{"formula": "Pb7SSe4Te2", "sg": "Fmm2", "xc": "PBE0-1/3", "calculated widest gap near the Fermi level [eV]": 1.730, "calculated gap between filled and empty levels [eV]": 1.730}